Calculated properties

| Crystal | System | Functional | Remark | Result |
|---|---|---|---|---|
| an O vacancy with added Se near the interface of amorphous SiO2 on amorphous InGaZnO4 (model 2) | 1.2 Å into the amorphous InGaZnO4 from interface 1 | HSE06 | one site in one model; the glass itself may hold the carrier; its depth differs with its charge; this method missed its lab check | thermodynamic charge-state transition energy (+2/0) measured from the valence band top of amorphous InGaZnO<sub>4</sub> 1.67 eV |
| defect complex of Al_Ga and F near the interface of amorphous Al<sub>2</sub>O<sub>3</sub> on amorphous InGaZnO<sub>4</sub> | 6.3 Å from interface 1 on the amorphous InGaZnO<sub>4</sub> side | TASK | one site in one model; the glass itself may hold the carrier; the same calculation in HSE06 missed its lab check | thermodynamic charge-state transition energy (0/-1) measured from the valence band top of amorphous InGaZnO<sub>4</sub> 0.00 eV |
| O vacancy in the vicinity of the a-InGaZnO<sub>4</sub>/a-HfO<sub>2</sub> interface | 1.1 Å from interface 1 on the amorphous HfO<sub>2</sub> side | HSE06 | one site in one model; one charge is only metastable; a nearby site is lower; a lower state of another sort isn't counted; a lower structure may be missing; this method missed its lab check | thermodynamic charge-state transition energy (+2/+1) measured from the valence band top of amorphous InGaZnO<sub>4</sub> 3.40 eV |